First-principles data

Q: What does PET-OMAD-S (machine-learned potential) give for neutral molybdenum on the tellurium site (MoTe) (3-fold site) in Ba1 Mo6 Te8 (R-3) (30 atoms per supercell, pure elements as reference)?
A: The formation energy E_f is 4.4 eV.

Task: estimate the PBEsol result for As1 Hg7 Te7 Zn1 (P1) (closely spaced impurity pair) (remark: doubtful: the reference from which the result counts may be unsound).
Answer: E(pair) − E(isolated defects) 0.034 eV

Q: What does WC give for a neutral antimony vacancy (VSb) (next to 4 Al) in ordered In0.375Al0.625P0.75Sb0.25 (Cm) (calculated in a cell of 48 atoms)?
A: The D(E) averaged from about 0.4 eV below to about 0.4 eV above EF is 0.076 states/eV per atom.

Task: estimate the r2SCAN result for neutral carbon on the gold site (CAu) in Au1 C2 P1 Ta4 (P-6m2) (32 atoms per supercell, pure elements as reference).
Answer: formation energy E_f 3.1 eV

Q: What does r²SCAN+D3(BJ)-ATM give for Sr2TaO4 (I4/mmm)?
A: The volume per atom is 14 A^3/atom.

Q: What does r2SCAN give for an aluminum-on-ruthenium substitution (AlRu) in B2 Ru1 (Pmmn) (substitution level 1/8)?
A: The energy of substitution is 1.8 eV.

Q: What does r2SCAN give for Pb substituting for Sn in SnGe2As4 (P-42m) (1 in 4)?
A: The energy of substitution is 0.5 eV.

Task: estimate the r²SCAN+D3(BJ)-ATM+SOC result for the (11-20) surface of Ba5Sr2Au2 (P-3m1) (6.7 Å film) (remark: doubtful: it includes the strain energy of another functional's geometry).
Answer: γ_surf 0.5 J/m²

Task: estimate the r²SCAN+D3(BJ) result for a nanosheet of P1 S3 Zn1 (R-3) (layer count 2).
Answer: VBM depth below vacuum 6.3 eV

Q: What does HSE06 give for a neutral selenium vacancy (VSe) (site 1 of 3) in ordered Mg0.375Zn0.625S0.625Se0.375 (P3m1) (calculated in a cell of 64 atoms)?
A: The computed largest energy gap near the Fermi level is 2.300 eV and the computed E_gap (HOMO-LUMO) is 2.300 eV.

Q: What does rev-vdW-DF2 give for a neutral barium vacancy (VBa) (9-fold site) in Ba3 O6 Ti2 (I4/mmm) (44 atoms per supercell, pure elements as reference) (remark: doubtful: it includes the strain energy of another functional's geometry)?
A: The formation energy E_f is 2.0 eV.

Task: estimate the optB88-vdW result for Ag1 Ru1 Sc1 Y1(110) surface (P4mm) (d_slab = 7.0 Å).
Answer: D(E) averaged from about 0.2 eV below to about 0.2 eV above EF 0.727 states/eV per atom

Q: What does r²SCAN+D3(BJ) give for Cu1 Sc3(010) surface (Immm) (d_slab = 9.5 Å)?
A: The γ_surf is 1.4 J/m².

Q: What does PBEsol give for a (001) surface slab of Ir1 Pt1 (thickness ≈ 8 Å)?
A: The D(E) averaged from about 0.2 eV below to about 0.2 eV above EF is 1.260 states/eV per atom.

Q: What does r²SCAN+SOC give for neutral aluminum on the arsenic site (AlAs) (site 2 of 2) in Al2 As1 Ga1 N2 (P1) (24 atoms per supercell, pure elements as reference) (remark: doubtful: it includes the strain energy of another functional's geometry)?
A: The formation energy E_f is 3.2 eV.

Task: estimate the EAM (force field) result for Mo4 Ta1 W3(100) surface (Immm) (d_slab = 7.9 Å).
Answer: γ_surf 2.7 J/m²

Q: What does r2SCAN give for a neutral arsenic vacancy (VAs) in As1 Pd2 Si1 Sr1 (I4mm) (calculated in a cell of 25 atoms)?
A: The D(E) averaged from about 0.4 eV below to about 0.4 eV above EF is 0.455 states/eV per atom.

Q: What does r2SCAN give for Ga4 N1 P2 Sb1(11-20) surface (P3m1) (d_slab = 9.5 Å)?
A: The computed minimum vertical band gap is 0.992 eV.

Task: estimate the HSE06 result for Rh1 V4(001) surface (C2/m) (d_slab = 10.5 Å).
Answer: workfunction 3.8 eV

Q: What does PBEsol give for Ga1 Se1 Zr1(100) surface (P4/nmm) (d_slab = 5.5 Å)?
A: The computed Eg is 0.0 eV.

Q: What does optB86b-vdW give for TaNbSnTe6 (Cm)?
A: The D(E) averaged from about 0.4 eV below to about 0.4 eV above EF is 0.534 states/eV per atom.

Q: What does r²SCAN+D3(BJ) give for Sn1 Te4 Zr1 (Cmc21)?
A: The harmonic mean of the directional hole effective masses is 0.421 m_e.

Task: estimate the PBEsol result for Ag4 Ca1 Y3 (P4/mmm).
Answer: D(E) averaged from about 0.4 eV below to about 0.4 eV above EF 0.721 states/eV per atom

Task: estimate the HSE06 result for Br4 Cl2 Re1 Tl2(001) surface (C2/m) (d_slab = 5.9 Å) (remark: not the ground state).
Answer: maximum local spin moment 2.106 Bohr magnetons

Q: What does r2SCAN give for Au4 In1(100) surface (I4/m) (d_slab = 9.9 Å)?
A: The mean nearest-neighbour (NN) spacing is 2.791 Å, the film thickness measured between the outermost atomic centers is 8.450 Å and the smallest interatomic separation is 2.736 Å.

Task: estimate the PBEsol+SOC result for the (001) surface of Cu4MnTe4 (I-42m) (5.9 Å film).
Answer: magnetization M 0.4 μ_B/atom

Task: estimate the WC result for Cl6 In2 La1 Tl1 (R3) (remark: doubtful: it includes the strain energy of another functional's geometry).
Answer: E_f -1.5 eV atom⁻¹

Task: estimate the TASK result for Cd1 Cu2 S2 Se2 Si1 (C2).
Answer: computed largest energy gap near the Fermi level 1.728 eV and computed E_gap (HOMO-LUMO) 1.728 eV

Q: What does HSE06 give for an aluminum-on-nickel substitution (AlNi) in Mn2 Ni1 Te4 (I41/amd) (substitution level 1/4) (remark: doubtful)?
A: The total spin magnetic moment of the cell is 27.74 Bohr magnetons and the maximum local spin moment is 4.090 Bohr magnetons.

Q: What does PBEsol give for B1 Cr2 Pt6(111) surface (Fm-3m) (d_slab = 13.8 Å)?
A: The γ_surf is 1.9 J/m².

Q: What does PBEsol give for Ba1 Rh4 Sn6(001) surface (I-42m) (d_slab = 9.6 Å)?
A: The workfunction is 4.3 eV.

Task: estimate the HISS result for the (010) surface of MgSn5Te6 (C2/m) (19.8 Å film).
Answer: computed Eg 0.7 eV